Calculated properties

| Compound | Symmetry | Theory | n(0) | High-frequency relative permittivity | Refractive index n (λ = 589 nm) | Δn (long-wavelength limit) | Birefringence (λ = 589 nm) | Abbe number |
|---|---|---|---|---|---|---|---|---|
| C$_{12}$H$_{20}$O$_4$ | P2$_1$, no. 4 | r2SCAN+rVV10 shifted to the HSE06 gap | 1.61 | 2.59 | 1.62 | 0.036 | 0.036 | 73 |